## adsorbate-free Mo(110), surface Mo atom (bonded to 10 Mo, and to O of the adsorbate; level with the adsorbate-free surface's top heavy atom; one of 2 alike) beside reacted SO2 (split into 2 × O (on Mo) and S (on Mo)), 0.89 nm⁻² coverage
r2SCAN+rVV10 results
remark: other products may be lower
length of the shortest molybdenum–molybdenum bond: 2.65 angstrom
longest Mo–Mo bond length: 3.15 angstrom
length of the Mo-O bond to the adsorbed species: 1.99 angstrom